r2SCAN-D4/SMD//B3LYP-D4 with no outer waters and a literature proton hydration energy run on [WO2(C4H4O6)(OH)]⁻ + H2O = [WO2(C4H3O6)(OH)(H2O)]²⁻ + H⁺ (aqueous), ligand, in any protonation state: L-tartrate (remark: the same calculation in ωB97M-V/SMD missed its lab check; the method's mean absolute error on like measurements is 4.0 log units) finished: pK_a at 25 °C = 2.5
PBEsol + defect scattering theory run on hafnium monosilicide in #62, Si_Hf defect (remark: not checked against measurements; only the initial slope, as a whole at.% may add far less; spin-orbit coupling would change it) finished: direction-averaged residual resistivity per atomic percent in the dilute limit = 51.5 μΩ cm per at.%
rev-vdW-DF2 run on SiBr3 adsorbed on the Mo (111) facet (remark: this method missed its lab check) finished: ΔE_form with HBr, SiH4 and H2 gases as the energy reference = -5.32 eV
PBEsol ΔSCF on r2SCAN+rVV10 geometries run on hydroxyl-covered monoclinic HfO2(-111) with OH densities of 2.3 nm⁻² (terminal) and 2.3 nm⁻² (bridging), C atom (in C10H24MoN3; bonded to 3 H and N; one of 2 alike) of the adsorbed product of the step O-H* + Mo(NtBu)2(NMe2)2 → O-Mo(NtBu)2(NMe2)* + HNMe2, 0.76 nm⁻² coverage (remark: its lab check passed, but had no case like this; the product may have lower forms) finished: binding energy Eb of the carbon 1s level with respect to the vacuum level of the surface without adsorbates (calibrated to one measured line) = 289.93 eV
DD-PBE0 run on an O vacancy in amorphous In-Ga-Zn oxide (In:Ga:Zn = 2:3:1), 174-atom sample no. 8, Fermi level at the conduction band minimum, against ½O2 (remark: a learned potential made the glass; not checked against measurements; corrected for the glass's own relaxation) finished: formation energy at the most stable site in charge state +2 = 3.06 eV
r2SCAN-D4//ωB97X-D3(BJ) run on reactant-side complex (HfI4 + SiF(OSiH3)3 → HfFI3 + SiI(OSiH3)3, gas phase), singlet; second reactant: a molecular model of a fluoride; surface modeled: silica (remark: not checked against measurements) finished: relative enthalpy ΔH at 298 K (isolated reactants taken as zero) = -22.4 kJ/mol
hybrid DFT (HSE06) run on MgO in Fm-3m, interstitial Cu (remark: a lower state may be missing; this method missed its lab check on levels) finished: 0–0 transition energy for electron capture starting from charge state +2 = 5.55 eV, lattice relaxation energy for electron capture by the +2 charge state = 1.31 eV, mean phonon energy ħω for electron capture at q = +2 = 78 meV, lower bound on the electron–phonon coupling strength (Huang–Rhys S) for electron capture at defect charge +2 = 16.8, classical CC-diagram barrier to nonradiative electron trapping by a defect of charge +2 = 3.42 eV, luminescence band maximum for radiative capture of an electron by the defect with charge +2 = 4.23 eV
r2SCAN ΔSCF on r2SCAN+rVV10 geometries run on clean W(110) surface, surface W atom (bonded to H and 10 W; level with the adsorbate-free surface's top heavy atom; one of 2 alike) beside reacted HexSH (split into C6H13S (on W) and H (on W)), 0.88 nm⁻² coverage (remark: its lab check passed, but had no case like this; other products may be lower) finished: Fermi-referenced W 4f7/2 XPS binding energy calibrated to a single measured peak = 31.20 eV, binding energy offset of the tungsten 4f7/2 photoemission peak from the substrate's own peak = -0.20 eV, initial-state part of BE(W 4f7/2) − BE(substrate W 4f7/2) = -0.06 eV, final-state relaxation term in BE(W 4f7/2) − BE(substrate W 4f7/2) = -0.14 eV
r2SCAN+rVV10 run on amorphous SiO2 with 4.1×10¹⁴ OH/cm², reaction Ru(tmm)(CO)3 → Ru(tmm)(CO)2* + CO (Ru(tmm)(CO)3 = tricarbonyl(trimethylenemethane)ruthenium) at a full inhibitor layer of 1,2,4-triazole (bound by triazole + OH* → C2H2N3* + H2O; 3.4 per nm²), less one molecule per cell,, cell footprint 1.45 nm² (remark: one patch of a glass that a learned potential made; the slab has a lower form) finished: reacting Ru–O bond distance at the saddle point = 2.85 Å, reacting Ru–C bond distance at the saddle point = 2.95 Å
PBE0-D3(BJ) run on gas-phase reaction MoF5 + SiH4 → MoHF4 + SiH3F (remark: not checked against measurements) finished: ΔH‡ (298 K), one step, relative to separated reactants = 44.4 kJ/mol, ΔS_act at 298 K, 1 bar (one step, reactants at infinite separation) = -151 J/(mol K)
ωB97M-V/SMD//B3LYP-D4 run on Ge–Ge oxidation by HOCl(aq) in the Ge(GeH3)(OH)2-GeH3 cluster model of Ge, explicit solvation by 3 extra waters, 1 molar etchant, oxidation in more than one elementary step (remark: this method missed its lab check; the change with temperature is unreliable; B3LYP-D4 and ωB97M-V disagree, so the saddle may be misplaced; ωB97M-V's barriers for Ge and SiGe are far above those from measured etch rates) finished: Gibbs free energy barrier at 80 °C (largest rise from the reactants or any preceding minimum) = 113.9 kJ/mol, per-bond log10 TST rate (rate in s⁻¹) for 1 M etchant at T = 80 °C = -4.0
B2GP-PLYP-D3(BJ)//ωB97X-D3(BJ) run on ion-pair production in the gas phase (e + RuH2(CO)4 → RuH(CO)4⁺ + H⁻ + e) (remark: not checked against measurements) finished: 0 K thermochemical limit for the reaction = 9.50 eV